First-principles data

Task: estimate the DFT (r2SCAN) result for Zr$_6$GeBi$_2$ in P-62m, no. 189.
Answer: NN Zr–Ge separation 2.72 Å and NN Zr–Bi separation 2.98 Å

Task: estimate the DFT (r2SCAN) result for Sc$_2$Fe$_2$B$_2$C in C2/m, no. 12.
Answer: NN Fe–C separation 1.75 Å, NN Fe–B separation 1.96 Å and NN Sc–C separation 2.34 Å

Q: What does r2SCAN+rVV10 give for Ta2IrS6 in C2/m?
A: The NN Ir–S separation is 2.32 Å and the NN Ta–S separation is 2.47 Å.

Q: What does r2SCAN+rVV10 give for Ba$_5$As$_2$O$_2$ in Ima2, no. 46?
A: The NN Ba–O separation is 2.50 Å and the NN Ba–As separation is 3.24 Å.

Q: What does DFT (r2SCAN) give for khibinskite (K$_2$ZrSi$_2$O$_7$)?
A: The NN Si–O separation is 1.61 Å, the NN Zr–O separation is 2.06 Å and the NN K–O separation is 2.74 Å.

Task: estimate the DFT (r2SCAN) result for Ca$_7$Si$_3$N$_2$ in P2/m, no. 10.
Answer: NN Ca–N separation 2.25 Å, NN Si–Si separation 2.44 Å and NN Ca–Si separation 3.11 Å

Q: What does r2SCAN+U give for SrCaCuO$_3$ in C2/m, no. 12?
A: The NN Cu–O separation is 1.92 Å, the NN Ca–O separation is 2.37 Å and the NN Sr–O separation is 2.44 Å.

Task: estimate the r2SCAN+rVV10 result for SnSbSe in R-3m, no. 166.
Answer: NN Sn–Se separation 2.76 Å and NN Sb–Sb separation 2.88 Å

Q: What does DFT (r2SCAN) give for Pd$_5$Zn in R32, no. 155?
A: The NN Pd–Pd separation is 2.73 Å and the NN Pd–Zn separation is 2.74 Å.

Q: What does r2SCAN+rVV10 give for CsLiCu$_2$I$_4$ in I222, no. 23?
A: The NN Cu–I separation is 2.44 Å, the NN Li–I separation is 2.77 Å and the NN Cs–I separation is 3.82 Å.

Q: What does r2SCAN+rVV10 give for PrTbNBr$_3$ in C2/m, no. 12?
A: The NN Tb–N separation is 2.24 Å, the NN Pr–N separation is 2.43 Å, the NN Tb–Br separation is 2.92 Å and the NN Pr–Br separation is 3.01 Å.

Task: estimate the DFT (r2SCAN) result for Mg4PdBi in C2/c.
Answer: NN Mg–Pd separation 2.64 Å and NN Mg–Bi separation 3.01 Å

Task: estimate the DFT (r2SCAN) result for V5WRu6 in P2/m.
Answer: NN V–Ru separation 2.53 Å and NN W–Ru separation 2.65 Å

Q: What does r2SCAN+rVV10 give for Ba$_2$Te$_2$S$_5$ in P-1, no. 2?
A: The NN Te–S separation is 2.39 Å and the NN Ba–S separation is 3.19 Å.

Q: What does DFT (r2SCAN) give for Ti2NiAu in P4mm?
A: The NN Ti–Ni separation is 2.53 Å and the NN Ti–Au separation is 2.71 Å.

Task: estimate the DFT (r2SCAN) result for NaLi$_2$InCl$_6$ in R3, no. 146.
Answer: NN Li–Cl separation 2.47 Å, NN In–Cl separation 2.52 Å and NN Na–Cl separation 2.70 Å

Task: estimate the r2SCAN+U result for K$_2$NaCrO$_4$ in I-4, no. 82.
Answer: NN Cr–O separation 1.70 Å, NN Na–O separation 2.24 Å and NN K–O separation 2.60 Å

Task: estimate the r2SCAN+rVV10 result for PtSnTe$_4$ in P2/m, no. 10.
Answer: NN Pt–Te separation 2.71 Å and NN Sn–Te separation 2.91 Å

Task: estimate the r2SCAN+rVV10 result for BiIn3Te4 in I4/mmm.
Answer: NN In–Te separation 3.12 Å and NN Bi–Te separation 3.13 Å

Q: What does r2SCAN+rVV10 give for C$_{17}$H$_{13}$F$_5$N$_2$O$_2$ in P-1, no. 2?
A: The NN H–N separation is 1.02 Å, the NN C–H separation is 1.08 Å, the NN C–O separation is 1.23 Å, the NN C–F separation is 1.32 Å and the NN C–C separation is 1.38 Å.

Q: What does DFT (r2SCAN) give for Lu$_5$Pd$_2$In$_4$ in Pbam, no. 55?
A: The NN Lu–Pd separation is 2.78 Å, the NN Pd–In separation is 2.90 Å and the NN Lu–In separation is 3.15 Å.

Task: estimate the r2SCAN+rVV10 result for Ba$_2$CaPd$_3$Bi$_4$ in P-4m2, no. 115.
Answer: NN Pd–Bi separation 2.77 Å, NN Ca–Bi separation 3.04 Å and NN Ba–Bi separation 3.67 Å

Q: What does r2SCAN+U give for FeGa2SnO6 in P1?
A: The NN Ga–O separation is 1.91 Å, the NN Fe–O separation is 2.02 Å and the NN Sn–O separation is 2.03 Å.

Q: What does DFT (r2SCAN) give for Nb6FeRh in I4/mmm?
A: The NN Nb–Fe separation is 2.77 Å, the NN Nb–Rh separation is 2.77 Å and the NN Nb–Nb separation is 2.80 Å.

Task: estimate the DFT (r2SCAN) result for Na$_2$AgZrF$_8$ in Cmmm, no. 65.
Answer: NN Zr–F separation 2.00 Å, NN Ag–F separation 2.01 Å and NN Na–F separation 2.26 Å

Task: estimate the DFT (r2SCAN) result for MgTi$_2$Pd$_9$ in P4/mmm, no. 123.
Answer: NN Ti–Pd separation 2.67 Å, NN Pd–Pd separation 2.73 Å and NN Mg–Pd separation 2.77 Å

Q: What does DFT (r2SCAN) give for Fr$_3$Ir$_2$O$_6$ in R-3, no. 148?
A: The NN Ir–O separation is 2.00 Å and the NN Fr–O separation is 3.02 Å.

Task: estimate the DFT (r2SCAN) result for Au$_3$InGaSn in P2$_1$/m, no. 11.
Answer: NN Au–Ga separation 2.62 Å, NN Au–In separation 2.82 Å and NN Au–Sn separation 2.82 Å

Q: What does DFT (r2SCAN) give for Zr$_5$Ga in Cmmm, no. 65?
A: The NN Zr–Zr separation is 3.08 Å and the NN Zr–Ga separation is 3.09 Å.

Task: estimate the r2SCAN+rVV10 result for C2H6N8O3Pb in P21/c.
Answer: NN O–H separation 0.98 Å, NN N–N separation 1.31 Å, NN C–N separation 1.33 Å and NN Pb–O separation 2.59 Å

Task: estimate the DFT (r2SCAN) result for Sc$_2$CoNi in Fm-3m, no. 225.
Answer: NN Sc–Co separation 2.73 Å and NN Sc–Ni separation 2.73 Å

Q: What does r2SCAN+rVV10 give for C$_5$H$_{15}$NO$_6$P$_2$ in P-1, no. 2?
A: The NN H–O separation is 1.01 Å, the NN H–N separation is 1.05 Å, the NN C–H separation is 1.09 Å and the NN P–O separation is 1.49 Å.